Simulation summary

AFQMC predicts that SnSi5C6 (Pmm2) has a cohesive energy of 6.154 eV/atom. AFQMC gives tetragonal SiS2 a cohesive energy of 4.365 eV/atom. In experiments on SiS2 (Ibam), the cohesive energy is 4.21 eV per atom (heats of formation). AFQMC gives Al2SrP2 (R-3m) a cohesive energy of 4.035 eV/atom. AFQMC predicts that BaCaS2 (R-3m) has a cohesive energy of 4.849 eV/atom. AFQMC gives InSe (R-3m) a cohesive energy of 3.252 eV/atom. AFQMC predicts that SrO2 (C2/c) has a cohesive energy of 4.475 eV/atom. AFQMC predicts that B3Sb2P (Cmc21) has a cohesive energy of 4.468 eV/atom. AFQMC predicts that RbCl2F (P4/mmm) has a cohesive energy of 2.594 eV/atom. AFQMC gives Si2SO3 (C2) a cohesive energy of 5.877 eV/atom. AFQMC predicts that CaHN (I4mm) has a cohesive energy of 3.834 eV/atom. AFQMC gives KRbH2Cl4 (I422) a cohesive energy of 2.913 eV/atom. AFQMC gives BeSrSbH (P3m1) a cohesive energy of 3.322 eV/atom. AFQMC gives CaO2 (Cmcm) a cohesive energy of 4.525 eV/atom. AFQMC predicts that LiN3 (I4/mcm) has a cohesive energy of 4.002 eV/atom. AFQMC gives KLiCdO2 (P3m1) a cohesive energy of 3.317 eV/atom. AFQMC gives AgNa2Cl3 (Immm) a cohesive energy of 3.175 eV/atom.